Simulation summary

CGeSi3 [Imm2] by SOGGA → density of states within about 0.4 eV of the Fermi level 0.093 states/eV per atom